Within r2SCAN, the (11-20) surface of Ga2Al3As4Sb (R3m) (4.1 Å film) is found to have a calculated bandgap of 1.93 eV.
Na2SbPN4 (I-4, No. 82) was studied in PBEsol, where its bulk modulus equals 92 GPa.
In the lab, FeB (Pnma) shows a work function of 3.6 eV. A (001)-oriented surface of iron monoboride (FeB) (Pnma, No. 62) (5.9 Å film) was studied in PBEsol, where its E_vac − EF equals 4.83 eV.
Within PBEsol, PbFCl (Pmmn, No. 59) (under -2% of biaxial strain in the (100) plane) is found to have an a-axis lattice constant of 3.987 Å, a b of 4.157 Å and a unit-cell parameter c of 7.050 Å.
Within LDA, beta1-Cu3Al (Fm-3m, No. 225) is found to have an electronic density of states near the Fermi level (within about 0.4 eV) of 0.294 states/eV per atom.
A (110) thin film of cesium (Cs) (about 8 Å thick) was studied in PBEsol, where its E_vac − EF equals 2.05 eV.
The (010) surface of Pt2AgCu3 (Amm2) (3.7 Å film) was studied in r2SCAN, where its calculated bandgap equals 0.00 eV.
Within PBE+D3(BJ), InGaSe2 (P63mc, No. 186) (remark: without LO-TO splitting) is found to have a highest optical phonon frequency at Γ of 264 cm^-1.
Ga2Al2GeO8 (C2/m, No. 12) was studied in HSE06@PBE, where its calculated maximum gap around the Fermi energy equals 4.949 eV and its calculated energy of the lowest unoccupied state relative to the highest occupied state equals 4.949 eV.
Within PBEsol, a (10-10)-oriented surface of AuCuSn2 (P-3m1, No. 164) (7.3 Å film) is found to have an electronic density of states near the Fermi level (within about 0.2 eV) of 0.591 states/eV per atom.
Ta2WMoAl12 (Pmmm, No. 47) was studied in LAK (remark: doubtful: it includes the strain energy of another functional's geometry), where its ΔHf equals -0.30 eV atom⁻¹.
The (010) surface of WMo2 (Cmmm) (13.2 Å film) was studied in r²SCAN+rVV10, where its E_vac − EF equals 4.86 eV.
The (11-20) surface of CdZnSSe (P3m1) (6.1 Å film) was studied in PBEsol (remark: doubtful: it includes the strain energy of another functional's geometry), where its surface energy σ equals 0.32 J m⁻².
Nb replacing Hf in lithium hafnate (Li2HfO3) (C2/m, No. 12) (16.7% Nb) was studied in vdW-DF (remark: doubtful), where its total spin magnetic moment of the cell equals 1 Bohr magnetons and its maximum local spin moment equals 0.702 Bohr magnetons.
Within PBE+D3(BJ), CuZnO2 (P-4m2) (under +1% of biaxial strain in the (001) plane) is found to have an electronic density of states near the Fermi level (within about 0.4 eV) of 0.586 states/eV per atom.
A (100)-oriented surface of Sn2SSe (Pmn21, No. 31) (8.2 Å film) was studied in LDA, where its calculated bandgap equals 0.87 eV.
Within PBEsol, a (110)-oriented surface of CoPd2Ni (Pmmm, No. 47) (4.3 Å film) is found to have an average nearest-neighbor distance of 2.467 Å, a z_max − z_min of the slab's atomic positions of 2.260 Å and a shortest interatomic distance d_min of 2.362 Å.
Within SevenNet-l3i5 (machine-learned potential), a neutral H interstitial in Ge2STe (Cm) (36-atom cell, from the pure elements) is found to have an E_f of 0.47 eV.
Within PBE, a (001)-oriented surface of orthorhombic perovskite lanthanum scandate (8.6 Å film) is found to have an average nearest-neighbor distance of 2.129 Å, a z_max − z_min of the slab's atomic positions of 7.402 Å and a shortest interatomic distance d_min of 2.003 Å.
A neutral H interstitial in rutile germanium oxide (P42/mnm, No. 136) (24-atom cell) was studied in r2SCAN, where its maximum host-atom displacement equals 0.233 Å.
Ta3HfMn2Sb2 (Pm, No. 6) was studied in PBEsol, where its electronic density of states near the Fermi level (within about 0.4 eV) equals 0.705 states/eV per atom, its spin polarization near the Fermi level equals 3.58 % and its maximum local spin moment equals 1.920 Bohr magnetons.
Experiment gives undoped SiC (4H, P63mc) a band gap of 3.26 eV (below 5 K). Within PBE, a neutral C vacancy (site 2 of 2) in 4H-SiC (P63mc) (72-atom cell) (remark: doubtful: the moment doesn't fit the electron count, so bands are partly filled on this k-mesh) is found to have a calculated maximum gap around the Fermi energy of 1.277 eV and a calculated energy of the lowest unoccupied state relative to the highest occupied state of 0.000 eV.
Within LAK, a neutral Ge-on-Si antisite (next to 1 Ge and 3 Sn) in Sn2GeSi (P3m1, No. 156) (32-atom cell, from the pure elements) (remark: doubtful: it includes the strain energy of another functional's geometry) is found to have an E_f of -0.18 eV.
Within PBE, the (110) surface of cubic BAs (F-43m) (16.9 Å film) (remark: doubtful: it includes the strain energy of another functional's geometry) is found to have a surface energy σ of 1.48 J m⁻².